First-principles data

At the r2SCAN meta-GGA level, Ca2RuPt3Si4 [P-4m2] shows a quadrupole coupling size (Ru) of 14.8 MHz and a highest NQR line (Ru) of 4.43 MHz.
At the r2SCAN+rVV10 with HSE06 band edges level, interstitial In in AgIn5Se8 [P-42m] (in the growth that favours it most) (remark: further charges may be stable) shows a formation energy with Fermi level at valence band top (charge +3) of -1.84 eV, a formation energy with Fermi level at valence band top (charge +2) of -0.80 eV, a formation energy with Fermi level at valence band top (charge +1) of 0.32 eV and a formation energy with Fermi level at valence band top (charge 0) of 1.49 eV.
At the r2SCAN + spin-orbit coupling level, SrCo2GaN [#63] shows a magnetic anisotropy constant of 0.60 MJ/m³ and a magnetic anisotropy energy of 0.14 meV per magnetic atom.
At the HSE06 + spin-orbit coupling level, Ga2SnSe4 [#66] shows a undoped conductivity over relaxation time (a, 900 K) of 2.6e-05 ×10¹⁸ per Ω m s, a undoped conductivity over relaxation time (b, 900 K) of 3.2e-05 ×10¹⁸ per Ω m s and a undoped conductivity over relaxation time (c, 900 K) of 7.8e-05 ×10¹⁸ per Ω m s.
According to r2SCAN meta-GGA, Au2Zn [I4/mmm] has a field gradient Vzz (Au) of 3.28 ×10²¹ V/m², a field gradient's asymmetry (Au) of 0.00, a quadrupole coupling size (Au) of 43.4 MHz and a highest NQR line (Au) of 21.7 MHz.
According to r2SCAN + spin-orbit coupling, Nb2Cr3Mn [#166] has a magnetic anisotropy constant of 0.17 MJ/m³, a magnetic anisotropy energy of 0.023 meV per magnetic atom, a magnetic anisotropy field of 1.2 T, a magnetic hardness parameter of 1.24 and a bound on the energy product of 28 kJ/m³.
According to r2SCAN meta-GGA, the 193Ir Mössbauer spectrum of CaLa2IrO6 [#14] has a quadrupole splitting (Ir) of -5.19 mm/s, a field gradient Vzz (Ir) of -33.4 ×10²¹ V/m² and a field gradient's asymmetry (Ir) of 0.18.
According to r2SCAN meta-GGA, Sc3Mg3PdPt2 [#189] has a field gradient Vzz (Pt) of 12.0 ×10²¹ V/m² and a field gradient's asymmetry (Pt) of 0.00.
At the r2SCAN + spin-orbit coupling level, BaLaAuS3 [#63] shows a undoped conductivity over relaxation time (900 K) of 1.9e-05 ×10¹⁸ per Ω m s.
According to r2SCAN+U, Tl2HgNpBr6 [#146] has a field gradient Vzz (Hg) of -0.021 ×10²¹ V/m², a field gradient's asymmetry (Hg) of 0.00, a quadrupole coupling size (Hg) of 0.200 MHz and a highest NQR line (Hg) of 0.100 MHz.
According to HSE06 + spin-orbit coupling, electrons in LaZr2F11 [#72] has a Seebeck coefficient at 900 K (doping 1e+18 per cm³) of -773 μV/K, a Seebeck coefficient at 900 K (doping 1e+19 per cm³) of -574 μV/K, a Seebeck coefficient at 900 K (doping 1e+20 per cm³) of -376 μV/K and a Seebeck coefficient at 900 K (doping 1e+21 per cm³) of -176 μV/K.
At the r2SCAN+U level, BiW4O12 [#69] shows a volume of 13.3 Å³/atom.
At the r2SCAN + spin-orbit coupling level, FePt2Ag [#166] shows a magnetic anisotropy constant of -0.98 MJ/m³ and a magnetic anisotropy energy of -0.37 meV per magnetic atom.
According to HSE06 hybrid DFT, WTcTe4 [#1] has a computed least direct gap of 0.31 eV, a computed band gap with spin-orbit coupling of 0.06 eV and a computed least direct gap with spin-orbit coupling of 0.29 eV.
According to r2SCAN meta-GGA, the 193Ir Mössbauer spectrum of Zr3NiIrCuAl3 [#174] has a quadrupole splitting (Ir) of 7.50 mm/s, a field gradient Vzz (Ir) of 48.7 ×10²¹ V/m² and a field gradient's asymmetry (Ir) of 0.00.
At the r2SCAN+rVV10 level, Na2HgSnTe4 [C2] shows a field gradient Vzz (Hg) of 8.99 ×10²¹ V/m², a field gradient's asymmetry (Hg) of 0.07, a quadrupole coupling size (Hg) of 84.1 MHz and a highest NQR line (Hg) of 42.1 MHz.
At the r2SCAN meta-GGA level, CsErP2O7 [#14] (temp. 300 K) shows a lattice thermal conductivity of 0.96 W/(m K), an isotopically pure lattice thermal conductivity of 0.96 W/(m K), a lattice thermal diffusivity of 0.56 mm²/s and a heat capacity weighted anharmonic linewidth percent of frequency of 2.8.
According to r2SCAN meta-GGA, La2Ag2Al [C2/m] has an energy above hull of 52 meV/atom, a states at Fermi level of 0.91 per eV per atom and an unenhanced Sommerfeld coefficient of 10.70 mJ/(mol K²).
According to r2SCAN meta-GGA, Sc4Mg3Pt [P4/mmm] has a field gradient Vzz (Pt) of -15.1 ×10²¹ V/m² and a field gradient's asymmetry (Pt) of 0.00.
At the r2SCAN + spin-orbit coupling level, VFeCo2 [#123] shows an orbital moments (spins along c, Fe) of 0.047 μB and an orbital moments (spins along a, Fe) of 0.045 μB.
According to r2SCAN+rVV10, the 189Os Mössbauer spectrum of Cs2OsO2Cl4 [#139] has a quadrupole coupling (Os) of -46.28 mm/s, a field gradient Vzz (Os) of -65.0 ×10²¹ V/m² and a field gradient's asymmetry (Os) of 0.00.
At the r2SCAN + spin-orbit coupling level, holes in Ba2Zn2Sb2O [#194] (remark: The undoped crystal's own electrons and holes change the coefficient by 10 μV/K or more up to 10¹⁹ per cm³ at 900 K, and the second set's often at heavier doping and lower temperature too. Those values hang on the gap, and on giving electrons and holes the same relaxation time. r2SCAN usually makes a gap too narrow. HSE06 gives these bands a gap of 0.85 eV) shows a highest power factor over relaxation time (with a coefficient of at least 100 microvolt per K, 300 K) of 1.8 ×10¹⁰ W/(m K² s).
According to r2SCAN meta-GGA, La6FeAu2 [#14] has a field gradient Vzz (Au) of 10.6 ×10²¹ V/m², a field gradient's asymmetry (Au) of 0.81, a quadrupole coupling size (Au) of 141 MHz and a highest NQR line (Au) of 77.6 MHz.
According to HSE06 + spin-orbit coupling, Ba2Sr2Bi2S [#139] has a undoped Seebeck coefficient (a, 300 K) of -217 μV/K, a undoped Seebeck coefficient (a, 600 K) of -96 μV/K, a undoped Seebeck coefficient (a, 900 K) of -75 μV/K and a undoped Seebeck coefficient (c, 900 K) of 146 μV/K.